[RPBE] a single Mo adatom on Co(0001) with Cu in a quarter of its top layer (remark: the same calculation in r2SCAN+rVV10 missed its lab check on metal adatoms; functionals disagree on its spin; the added element's arrangement is assumed): adsorption energy from the free atom (negative if bound) = -3.505 eV
[DFT (r2SCAN)] gallium zinc oxide (amorphous, 1 Ga per 2 Zn), H atom (neighbours Ga at 1.55 Å (which has 3 O); nearest O at 2.65 and 2.82 Å) at an O vacancy holding one H (charge 0; as H on metal; the missing O was bonded to 3 Ga; nearest metals Ga at 1.7 Å, Ga at 1.9 Å, Ga at 2.1 Å, Zn at 2.6 Å and Zn at 3.4 Å) (remark: a learned potential made the glass; it may ionize in a larger cell; this form is never the stable one in HSE06): net s spin on the atom (in its PAW sphere) = 0.014 electrons
[ωB97M-V//ωB97X-D3(BJ)] gas-phase dissociative electron attachment e⁻ + SiCl2(SMe) → SiCl(SMe) + Cl⁻ (remark: not checked against measurements): thermochemical threshold energy at 0 K = -0.86 eV
[harmonic transition-state theory on RPBE//rev-vdW-DF2] decomposition of surface-bound W(CH₃)₃ to surface-bound W(CH₃)₂ and CH₃ on silicon-terminated tetragonal WSi₂(112) (remark: the saddle has no imaginary mode on a rigid slab; further bonds break past the saddle): log10 of the forward rate constant in s⁻¹ (200 °C) = 9.7, log10 of the forward rate constant in s⁻¹ (300 °C) = 10.2, log10 of the forward rate constant in s⁻¹ (400 °C) = 10.6, log10 of the backward rate constant in s⁻¹ (300 °C, per site at unit coverages) = -7.4
[DFT (r2SCAN)] rutile TiO₂ [P4₂/mnm], Mnᵢ defect (remark: a lower state may be missing): unpaired electrons (charge +7) = 0.0, unpaired electrons (charge +6) = 1, unpaired electrons (charge +4) = 3, unpaired electrons (charge +2) = 3, unpaired electrons (charge +1) = 0.0, local moment on the Mn atom (charge +6, in its PAW sphere) = 1.35 μB
[LAK on r2SCAN geometries] a-In–Ga–Zn–O with cation ratio In:Ga:Zn = 2:2:1, H atom (neighbours Ga at 1.63 Å (which has 4 O), In at 1.91 Å (5 O); nearest O at 2.32 and 2.42 Å) at interstitial H (charge -1; as H on metal; nearest metals Ga at 1.6 Å, In at 1.9 Å, Ga at 2.7 Å, Zn at 3.1 Å and Ga at 3.2 Å) (remark: such values missed their lab check, which had only other elements; a learned potential made the glass; usually not the lowest form at this charge): quadrupole coupling C_Q of ²H = 0.089 MHz, field-gradient asymmetry η = 0.08
[ωB97X-D3(BJ)] gaseous SbO2(OH), name: hydroxodioxoantimony: zero-point energy = 0.514 eV, lowest harmonic wavenumber = 179 cm-1, highest harmonic wavenumber = 3832 cm-1
[RPBE on r2SCAN geometries] Cu on Ru's site in amorphous Ru46W28N26, mean over sites (remark: not checked against measurements; a learned potential made the glass; only 1 site gave a value; sites were chosen for an easy hop of the host's atom): barrier to hop into a neighbouring Ru vacancy = 0.17 eV, activation energy of the vacancy hop relative to Ru's own (barrier difference less binding) = -0.52 eV
[harmonic transition-state theory on r2SCAN+rVV10//rev-vdW-DF2] reaction Al(N(CH3)2)(Cp)* → Al(Cp)* + N(CH3)2* on Al-terminated RuAl(100) (remark: the same calculation in rev-vdW-DF2 missed its lab check on barriers): log10 of the forward rate constant in s⁻¹ (200 °C) = 0.7, log10 of the forward rate constant in s⁻¹ (300 °C) = 3.2, log10 of the forward rate constant in s⁻¹ (400 °C) = 4.9, log10 of the backward rate constant in s⁻¹ (300 °C, per site at unit coverages) = 11.8
[DFT (r2SCAN)] wurtzite Al₀.₈₃Sc₀.₁₇N doped with 16.7% Ga on the cation sites, fully relaxed Al₃₂Sc₈Ga₈N₄₈ supercell, one special quasi-random structure: longitudinal sound speed along c at open circuit = 9.29 km/s
[PBE0-D3(BJ)//ωB97X-D3(BJ)] gaseous Zr(NMe2)2(OH)⁻, singlet, anion of: bis(dimethylamido)(hydroxo)zirconium: electronic energy of the triplet relative to the singlet = 0.43 eV
[HSE06 on r2SCAN geometries] a-In–Ga–Zn–O with cation ratio In:Ga:Zn = 2:1:1, Ga atom (bonded to 5 O at 1.84 to 2.27 Å), melt-quench model no. 3, without defects (remark: such values missed their lab check; a learned potential made the glass): quadrupole coupling C_Q of ⁷¹Ga = 12.2 MHz
[DFT (PBEsol)] wurtzite Al₀.₆₇Sc₀.₃₃N doped with 8.33% La on the cation sites, uniform switching path through layered-hexagonal, (0001) film, ε_biax = +1%, one quasirandom Al₂₈Sc₁₆La₄N₄₈ cell (remark: not checked against measurements): switching barrier = 205.8 meV per formula unit, energy of the reversed state relative to the start, with the dopants left in place = 10.5 meV per formula unit, spontaneous polarization (half the charge switched along c) = 96.0 μC/cm²
[r2SCAN+rVV10] (101)-oriented alpha-cristobalite SiO₂ with 4.9 Q3 Si-OH surface sites per nm², band of the Si-O stretch of OH bonded to Hf and Si (mixed with the motion of the slab's own bonds; one mode per cell) at the reacting site before the step Hf-O-H* + ZrCl4 → Hf-O-ZrCl3* + HCl (earlier: HfCl4 binds at O-H and loses Cl as HCl, then H2O replaces the grafted group's Cl with OH, releasing HCl (three times)), slab model with a cell area of 1.6 nm²: mean length of the stretching bonds = 1.668 Å, Cartesian force constant between the bond's two atoms (along the bond) = 19.9 eV/Å², share of the named motion in the band = 41 %
[HSE06 ΔSCF on r2SCAN+rVV10 geometries] pristine monoclinic HfO₂(1̄11), surface Hf atom (bonded to 6 O, and to F of the adsorbate; 0.9 Å below the adsorbate-free surface's top heavy atom; one of 2 alike) beside reacted hexafluorobutadiene (split into C4F5 (on Hf and O) and F (on Hf)), adsorbate coverage of 0.76 per nm² (remark: its lab check passed, but had no case like this; other products may be lower; less sure for a transition metal in a compound): core-level Hf 4f7/2 binding-energy shift (relative to the substrate's own line) = 0.18 eV
[HSE06 ΔSCF on r2SCAN geometries] InGaZnO₄ (amorphous, low density, 4.75 g/cm³), O atom (neighbours Zn at 1.91 Å (which has 3 O), In at 2.10 Å (5 O), In at 2.10 Å (4 O); 2.87 Å from the defect) at an O vacancy (charge 0; the missing O was bonded to 2 In, 1 Ga and 1 Zn; nearest metals Zn at 1.8 Å, Ga at 1.9 Å, In at 2.6 Å, In at 2.6 Å and Ga at 3.3 Å) (remark: not checked against measurements; a learned potential made the glass): core-level O 1s binding-energy shift (relative to its element's mean in the defect-free film) = 0.19 eV
[DFT (PBEsol)] V adatom on the Al-terminated D0_22-Al₃V(101) surface, bulk-terminated, minimum-surface-energy termination (remark: the same calculation in r2SCAN missed its lab check on pure metals' adatoms; its lowest form is V on Al's site plus Al adatom; uses lower magnetic states in which it wasn't relaxed; this ideal face wouldn't be stable in equilibrium): migration barrier (along [010]) = 1.38 eV, activation energy of diffusion, formation plus migration (along [010], stoichiometric crystal at 300 °C) = 1.67 eV, saddle-point energy relative to the unreconstructed defect (along [010]) = 0.66 eV
[RPBE on rescaled rev-vdW-DF2 geometries] outward migration of boron at Rh(111), 1.8 × 10¹⁴ B atoms/cm², migration from the most favorable site 2.15–4.3 Å deep to the most favorable one no deeper than 2.15 Å (remark: not checked against measurements): overall barrier (without zero-point energy) = 2.41 eV
[HSE06 ΔSCF on r2SCAN+rVV10 geometries] clean GaN(101̄0) surface, C atom (in CH3; bonded to 3 H, and to Ga of the surface) of reacted InMe3 (split into CH3In (on Ga and N), CH3 (on N) and CH3 (on Ga)), adsorbate coverage of 1.01 per nm² (remark: its lab check passed, but had no case like this; other products may be lower): core-level C 1s binding energy (from the vacuum level of the adsorbate-free surface, calibrated to one measured line) = 288.20 eV
[PBEsol on HSE06 geometries] diamond cubic Si [Fd-3m], Ag on Si's site next to interstitial H, charge -1, spin 1/2, about Cs symmetry, nucleus: Si with 3 Si at 2.32 to 2.36 Å and 1 Ag at 2.46 Å, with the most spin, mean of 2 alike (remark: not fully relaxed; the isotropic part lacks core polarization): isotropic ²⁹Si hyperfine coupling a = -94.5 MHz, axial ²⁹Si hyperfine coupling b (A∥ = a + 2b) = -20.4 MHz
[DFT (r2SCAN)] Te-substituted Pca2₁ ZrO₂, 12.5% of cation sites, fully relaxed (zero stress), one Zr₂₈Te₄O₆₄ SQS realization, single ferroelectric domain, Voigt axes 1 ∥ long lattice vector and 3 ∥ P counted from fluorite (remark: not checked against measurements): piezoelectric constant e33 = -0.71 C/m², piezoelectric constant e31 = -1.76 C/m², piezoelectric constant e32 = -1.19 C/m², piezoelectric constant e15 = -0.57 C/m², piezoelectric constant e24 = 0.78 C/m²
[harmonic transition-state theory on r2SCAN+rVV10//rev-vdW-DF2] dissociation of adsorbed CH₂NH into CHNH* and H* on Si-terminated NbSi₂(101̄2) (remark: the same calculation in rev-vdW-DF2 missed its lab check on barriers): log10 of the forward rate constant in s⁻¹ (200 °C) = 7.1, log10 of the forward rate constant in s⁻¹ (300 °C) = 8.1, log10 of the forward rate constant in s⁻¹ (400 °C) = 8.9, log10 of the backward rate constant in s⁻¹ (300 °C, per site at unit coverages) = 6.9, log10 of the reaction probability per collision from the gas (300 °C) = 0.0
[r2SCAN+rVV10] β-ZrF₄ (1̄11) facet, reaction Zr* + F* + SiBr4(g) → ZrBr* + SiFBr3(g) at a top Zr atom (originally bonded to 6 F), in-plane supercell area: 1.80 nm2 (remark: not checked against measurements): reaction energy of the ligand's uptake = -0.28 eV
[rev-vdW-DF2//r2SCAN+rVV10] clean Cu₂O(111) surface, reaction Cu* + Htfac(g) → Cu(tfac)* + H* (on O) (tfac = trifluoroacetylacetonate) at a top Cu atom (originally bonded to 1 O), in-plane supercell area: 1.24 nm2 (remark: not checked against measurements): reaction energy of the ligand's uptake = -1.10 eV